At the hybrid DFT (HSE06) level, the complex formed by Au at a substitutional site and S at a substitutional site in diamond cubic Si in No. 227 (charge +1, spin 1, about C3v symmetry, nucleus: Au with 3 Si at 2.40 Å and 1 S at 2.71 Å, part of the defect and with the most spin) (remark: transition-metal guests' couplings missed their lab check; the ground state is unsure; the orbital term is left out, and may be large) shows a principal ¹⁹⁷Au hyperfine value (smallest in size) of -42.8 MHz, a principal ¹⁹⁷Au hyperfine value (middle in size) of -42.8 MHz, a principal ¹⁹⁷Au hyperfine value (largest in size) of -76.3 MHz and a core-polarization part of the isotropic ¹⁹⁷Au hyperfine coupling of -4.35 MHz.